PBEsol+D3(BJ) run on LaBi2O4Cl [P4/mmm, no. 123] finished: average electron effective mass = 0.25 m_0
DFT (LDA) run on CdZrO2Br2 [P4mm, no. 99], at 2 GPa finished: average electron effective mass = 0.35 m_0
DFT-PBEsol run on HgZnSSe [P3m1, no. 156] (remark: doubtful: the gap is so narrow that the bands may be inverted) finished: average electron effective mass = 0.03 m_0
DFT (r2SCAN) run on Ta2NbPO10 [Pm] finished: average electron effective mass = 0.86 m_0
DFT-PBE run on ScAlO3 (scandium aluminum oxide) [R3c, no. 161] finished: average electron effective mass = 3.27 m_0
DFT-PBE run on cotunnite HfO2 [Pnma], at 1.5 GPa finished: average electron effective mass = 0.93 m_0
GLLB-SC run on Ba2BiTaO6 (barium bismuth tantalum oxide) [Pmm2, no. 25], +2% uniaxial strain along [001] (remark: doubtful) finished: average electron effective mass = 1.53 m_0
DFT (LDA) run on W3MoS8 (tungsten molybdenum sulfide) [Imm2, no. 44] (remark: doubtful) finished: average electron effective mass = 0.54 m_0
vdW-DF-C09 run on InSb3S6 [R3m, no. 160], +4.5% shear strain between [11-20] and [1-100] finished: average electron effective mass = 0.24 m_0
DFT-PBEsol run on ScGa3Al4N8 (scandium gallium aluminum nitride) [Pm, no. 6] finished: average electron effective mass = 0.27 m_0
DFT (LDA) run on 24R-SiC, +3.6% shear strain between [0001] and [1-100] finished: average electron effective mass = 0.46 m_0; vs measured: unstrained SiC (phase not stated): electron mass = 0.6 m_e (mean value)
GFN1-xTB (tight binding) run on HfTi3O8 (hafnium titanium oxide) [Cmmm, no. 65] (remark: doubtful) finished: average electron effective mass = 1.40 m_0
DFT-PBEsol run on Cs3BiSbBr9 [P3m1, no. 156] finished: average electron effective mass = 0.36 m_0
DFT-PBEsol run on In3Al2P5 (indium aluminum phosphide) [I-4m2, no. 119], -2% biaxial strain in the (001) plane finished: average electron effective mass = 0.16 m_0
DFT (LDA) run on GeI2, 2D slab finished: average electron effective mass = 0.21 m_0
DFT-PBEsol run on perovskite BaZrS3 [Pnma], +3% biaxial strain in the (010) plane finished: average electron effective mass = 0.29 m_0
DFT-PBEsol run on β-GaN, +1% biaxial strain in the (110) plane finished: average electron effective mass = 0.15 m_0; vs measured: unstrained GaN (zincblende, F-43m): electron mass = 0.15 m_e (band edge)
DFT-PBEsol run on W3MoO12 (tungsten molybdenum oxide) [P4, no. 75] (remark: doubtful) finished: average electron effective mass = 0.24 m_0
DFT (LDA) run on wurtzite AlP [P63mc], -3.6% biaxial strain in the (11-20) plane finished: average electron effective mass = 0.32 m_0
DFT-PBEsol run on KLaHf2O6 (potassium lanthanum hafnium oxide) [Pmm2, no. 25] finished: average electron effective mass = 0.63 m_0
DFT-PBEsol run on GaIn2AlO6 (gallium indium aluminum oxide) [R3, no. 146] finished: average electron effective mass = 0.23 m_0
DFT-PBEsol run on Li3TaNb2O9 (lithium tantalum niobium oxide) [Cm, no. 8] (remark: doubtful) finished: average electron effective mass = 1.06 m_0
PBEsol+D3(BJ) run on InGaSe2 (indium gallium selenide) [P3m1, no. 156], -1.5% uniaxial strain along [11-20] finished: average electron effective mass = 0.07 m_0
DFT (LDA) run on AlBNAs [P-6m2, no. 187] finished: average electron effective mass = 0.25 m_0
DFT-PBEsol run on LiPSe2 [Cc, no. 9], +0.8% biaxial strain in the (100) plane finished: average electron effective mass = 0.43 m_0
DFT (LDA) run on Ba2ZrSnO6 (barium zirconium tin oxide) [P4/mmm, no. 123], -2.4% biaxial strain in the (001) plane finished: average electron effective mass = 0.32 m_0
DFT-PBE run on cubic perovskite PbZrO3 finished: average electron effective mass = 0.28 m_0
DFT-PBEsol run on SrNb2O6 (strontium niobium oxide) [P4/mmm, no. 123] (remark: doubtful) finished: average electron effective mass = 0.39 m_0
DFT (r2SCAN) run on HfZrTi2O8 (hafnium zirconium titanium oxide) [C222, no. 21], -2% biaxial strain in the (100) plane (remark: doubtful) finished: average electron effective mass = 0.79 m_0
DFT-PBE run on Ba3Ti2SnO9 [Cm] (remark: doubtful) finished: average electron effective mass = 1.49 m_0
DFT-PBE run on LiCuO [Cmme] finished: average electron effective mass = 0.54 m_0
DFT-PBEsol run on InAlSb2 (indium aluminum antimonide) [R3m, no. 160], -0.75% biaxial strain in the (0001) plane finished: average electron effective mass = 0.04 m_0